{"compound": "Ca₂Se₄Si", "space_group": "Ama2, orthorhombic", "method": "r2SCAN+rVV10", "highest phonon frequency ω_max [cm-1]": 447, "highest long-wavelength LO phonon frequency ωLO [cm-1]": 444, "phonon band center [cm-1]": 174, "ΘD from the first moment of the phonon DOS [K]": 334, "largest phonon DOS gap [cm-1]": 138, "zero-point energy [meV per atom]": 32.4}
{"compound": "As₂EuRu₂", "space_group": "I4/mmm, tetragonal", "method": "r2SCAN", "highest phonon frequency ω_max [cm-1]": 284, "phonon band center [cm-1]": 166, "ΘD from the first moment of the phonon DOS [K]": 318, "largest phonon DOS gap [cm-1]": 29, "zero-point energy [meV per atom]": 30.8, "specific heat cv at 298 K [kJ/(kg K)]": 0.232}
{"compound": "SrSnS3", "space_group": "Pnma", "method": "r2SCAN", "highest phonon frequency ω_max [cm-1]": 343, "highest long-wavelength LO phonon frequency ωLO [cm-1]": 343, "phonon band center [cm-1]": 184, "ΘD from the first moment of the phonon DOS [K]": 353, "largest phonon DOS gap [cm-1]": 7, "zero-point energy [meV per atom]": 34.2}
{"compound": "K₂O₃Ti", "space_group": "Cmcm, orthorhombic", "method": "r2SCAN", "highest phonon frequency ω_max [cm-1]": 858, "highest long-wavelength LO phonon frequency ωLO [cm-1]": 858, "phonon band center [cm-1]": 300, "ΘD from the first moment of the phonon DOS [K]": 576, "largest phonon DOS gap [cm-1]": 69, "zero-point energy [meV per atom]": 55.8}
{"compound": "wurtzite GaP", "method": "r2SCAN", "highest phonon frequency ω_max [cm-1]": 396, "highest long-wavelength LO phonon frequency ωLO [cm-1]": 396, "phonon band center [cm-1]": 251, "ΘD from the first moment of the phonon DOS [K]": 481, "largest phonon DOS gap [cm-1]": 86, "zero-point energy [meV per atom]": 46.6, "measured": "GaP (zincblende, F-43m): zone-centre LO phonon = 403 cm⁻¹ (Raman), Debye temperature = 450 K"}
{"compound": "N₃PTi", "space_group": "Amm2, orthorhombic", "method": "r2SCAN", "highest phonon frequency ω_max [cm-1]": 1192, "highest long-wavelength LO phonon frequency ωLO [cm-1]": 1174, "phonon band center [cm-1]": 524, "ΘD from the first moment of the phonon DOS [K]": 1006, "largest phonon DOS gap [cm-1]": 0, "zero-point energy [meV per atom]": 97.5}
{"compound": "Hf₃O₈Zr", "space_group": "P1̄, triclinic", "method": "r2SCAN", "highest phonon frequency ω_max [cm-1]": 803, "highest long-wavelength LO phonon frequency ωLO [cm-1]": 803, "phonon band center [cm-1]": 370, "ΘD from the first moment of the phonon DOS [K]": 710, "largest phonon DOS gap [cm-1]": 0, "zero-point energy [meV per atom]": 68.9}
{"compound": "F₇KTl₂Zn₂", "space_group": "I4/mmm, tetragonal", "method": "r2SCAN", "highest phonon frequency ω_max [cm-1]": 513, "highest long-wavelength LO phonon frequency ωLO [cm-1]": 479}
{"compound": "Ag3Hg2In3Te8", "space_group": "P-4", "method": "r2SCAN+rVV10", "remark": "may be too low, without LO-TO splitting", "highest phonon frequency ω_max [cm-1]": 176}
{"compound": "GaLuO₃", "space_group": "P6₃cm, hexagonal", "method": "r2SCAN", "highest phonon frequency ω_max [cm-1]": 721, "phonon band center [cm-1]": 347, "ΘD from the first moment of the phonon DOS [K]": 666, "largest phonon DOS gap [cm-1]": 6, "zero-point energy [meV per atom]": 64.6, "specific heat cv at 298 K [kJ/(kg K)]": 0.330}
{"compound": "MgCd4O5", "space_group": "I4/mmm", "method": "r2SCAN", "remark": "has imaginary modes", "highest phonon frequency ω_max [cm-1]": 613, "highest long-wavelength LO phonon frequency ωLO [cm-1]": 613}
{"compound": "Co₃Ga₂Ge", "space_group": "Cmmm, orthorhombic", "method": "r2SCAN", "highest phonon frequency ω_max [cm-1]": 279, "phonon band center [cm-1]": 181, "ΘD from the first moment of the phonon DOS [K]": 347, "largest phonon DOS gap [cm-1]": 0, "zero-point energy [meV per atom]": 33.6, "specific heat cv at 298 K [kJ/(kg K)]": 0.360}
{"compound": "Hg₂P₄SiSn", "space_group": "I4̄, tetragonal", "method": "r2SCAN", "highest phonon frequency ω_max [cm-1]": 466, "highest long-wavelength LO phonon frequency ωLO [cm-1]": 463, "phonon band center [cm-1]": 220, "ΘD from the first moment of the phonon DOS [K]": 422, "largest phonon DOS gap [cm-1]": 69, "zero-point energy [meV per atom]": 40.9}
{"compound": "S₂Sr₃Te", "space_group": "P3̄m1, trigonal", "method": "r2SCAN+rVV10", "highest phonon frequency ω_max [cm-1]": 267, "highest long-wavelength LO phonon frequency ωLO [cm-1]": 267, "phonon band center [cm-1]": 139, "ΘD from the first moment of the phonon DOS [K]": 266, "largest phonon DOS gap [cm-1]": 0, "zero-point energy [meV per atom]": 25.8}
{"compound": "BaMnO₈P₂", "space_group": "P3̄, trigonal", "method": "r2SCAN+U", "highest phonon frequency ω_max [cm-1]": 1145, "phonon band center [cm-1]": 482, "ΘD from the first moment of the phonon DOS [K]": 924, "largest phonon DOS gap [cm-1]": 283, "zero-point energy [meV per atom]": 89.6, "specific heat cv at 298 K [kJ/(kg K)]": 0.515}
{"compound": "BaGa₄O₇", "space_group": "Pmn2₁, orthorhombic", "method": "r2SCAN", "highest phonon frequency ω_max [cm-1]": 797, "highest long-wavelength LO phonon frequency ωLO [cm-1]": 797, "phonon band center [cm-1]": 357, "ΘD from the first moment of the phonon DOS [K]": 685, "largest phonon DOS gap [cm-1]": 97, "zero-point energy [meV per atom]": 66.4}